Calculated properties

| compound | space group | system | method | remark | ²⁷Al quadrupolar coupling constant [MHz] | local spin population from Voronoi analysis [electrons] |
|---|---|---|---|---|---|---|
| wurtzite aluminum nitride | P6$_3$mc | complex of a B atom occupying an Al lattice site and an Al monovacancy, charge -1, spin 1, about C1 symmetry, nucleus: Al with 4 N at 1.87 to 1.93 Å, 4.55 Å from the atom with the most spin | PBEsol on HSE06 geometries | - | 5.94 | -0.001 |
| α-Al2O3 | R-3c | C on Al's site next to Zr on Al's site, charge +1, spin 1/2, about C3 symmetry, nucleus: Al with 6 O at 1.82 to 2.14 Å, 3.19 Å from the atom with the most spin, mean of 3 alike | DD-PBE0 on HSE06 geometries | this charge is never the stable one | 5.32 | 0.006 |